* A15 Ti$_{3}$Ir, zinc on the iridium site, 1-in-8 replacement: DFT-HSE06 energy of substitution 1.97 eV
* Si$_{5}$C$_{7}$ in No. 6, arsenic on the silicon site (site 5 of 5), 1-in-20 replacement: PET-OMat-S (machine-learned potential) energy of substitution 1.84 eV